Calculations on Ra<sub>2</sub>NiF<sub>6</sub> (I4/mmm, #139) with r2SCAN+U shifted to the HSE06 gap yield an index of refraction at 589 nm for light polarized perpendicular to the c-axis of 1.62 and a refractive index n<sub>c</sub> at 589 nm of 1.61. With r2SCAN shifted to the HSE06 gap, we obtain for LiIn<sub>2</sub>AsO<sub>6</sub> (R3, #146) an index of refraction at 589 nm for light polarized perpendicular to the c-axis of 1.96 and a refractive index n<sub>c</sub> at 589 nm of 1.92. With r2SCAN+U shifted to the HSE06 gap, we obtain for La2CoTiO6 (P21/c) a refractive index (589 nm, nearly ⊥ ab plane) of 2.26, a b-axis refractive index at 589 nm of 2.28 and a principal refractive index at 589 nm (5° from a) of 2.28. Calculations on SrB2S4 (I4/m) with r2SCAN shifted to the HSE06 gap yield an index of refraction at 589 nm for light polarized perpendicular to the c-axis of 2.22 and a refractive index n<sub>c</sub> at 589 nm of 2.39. With r2SCAN shifted to the HSE06 gap, we obtain for AuInZrS<sub>3</sub> (Cmcm, #63) a refractive index along the a axis at 589 nm of 3.54, a b-axis refractive index at 589 nm of 3.15 and a refractive index n<sub>c</sub> at 589 nm of 3.44. Calculations on Ag<sub>3</sub>SbSe<sub>2</sub>S<sub>2</sub> (C2, #5) with r2SCAN+rVV10 shifted to the HSE06 gap yield a principal refractive index at 589 nm (49° from a) of 3.26, a b-axis refractive index at 589 nm of 3.57 and a refractive index n for 589 nm light polarised at 20° to the c axis of 3.42. With r2SCAN+rVV10 shifted to the HSE06 gap, we obtain for C<sub>36</sub>H<sub>29</sub>N<sub>3</sub>O<sub>8</sub> (P1, #1) a refractive index n for 589 nm light polarised at 33° to the c axis of 1.56, a principal refractive index at 589 nm (29° from a) of 2.02 and a refractive index at 589 nm in a direction 56° from the b axis of 2.14. Calculations on CsRbCa2As2 (P4mm) with r2SCAN+rVV10 shifted to the HSE06 gap yield an index of refraction at 589 nm for light polarized perpendicular to the c-axis of 2.70 and a refractive index n<sub>c</sub> at 589 nm of 2.72. With r2SCAN+rVV10 shifted to the HSE06 gap, we obtain for C<sub>10</sub>H<sub>7</sub>F<sub>3</sub>N<sub>2</sub>O<sub>2</sub>S (P-1, #2) a principal refractive index at 589 nm (7° from a) of 1.57, a refractive index at 589 nm in a direction 48° from the b axis of 1.87 and a refractive index n for 589 nm light polarised at 26° to the c axis of 2.19. With r2SCAN+rVV10 shifted to the HSE06 gap, we obtain for KS<sub>3</sub> (P2<sub>1</sub>/c, #14) a principal refractive index at 589 nm (27° from a) of 2.17, a b-axis refractive index at 589 nm of 2.26 and a refractive index n for 589 nm light polarised at 11° to the c axis of 2.51. With r2SCAN+U shifted to the HSE06 gap, we obtain for Cr2P4O13 (P21/c) a refractive index (589 nm, nearly ⊥ ab plane) of 1.68, a principal refractive index at 589 nm (4° from a) of 1.71 and a b-axis refractive index at 589 nm of 1.72. Calculations on TcI<sub>4</sub> (P2/c, #13) with r2SCAN+rVV10 shifted to the HSE06 gap yield a b-axis refractive index at 589 nm of 3.07, a refractive index n for 589 nm light polarised at 28° to the c axis of 3.04 and a principal refractive index at 589 nm (46° from a) of 3.98.